gallium nitride, complex formed by zinc incorporated on the gallium sublattice and zinc incorporated on the gallium sublattice (ZnGa–ZnGa), charge 0, spin 1, about Cs symmetry, nucleus: Ga with 4 N at 1.93 to 1.94 Å, 1.93 Å from the atom with the most spin; DD-PBE0 on HSE06 geometries (remark: probably depends on the cell's size; the isotropic part lacks core polarization); isotropic hyperfine parameter a(⁶⁹Ga): -59.7 MHz; dipolar hyperfine coupling T(⁶⁹Ga) (A∥ = A_iso + 2T): 1.48 MHz